{"compound": "CsTl", "space_group": "I4/mmm", "method": "PBE", "volume [Å³ per atom]": 52.9}
{"compound": "double perovskite Sr₂CrNbO₆", "method": "r²SCAN+U", "volume [Å³ per atom]": 12.3}
{"compound": "PuFeH₈", "space_group": "Fm-3m", "method": "r2SCAN", "volume [Å³ per atom]": 6.6}
{"compound": "Ca₂OsH₆", "space_group": "Fm-3m", "method": "r2SCAN", "volume [Å³ per atom]": 10.4}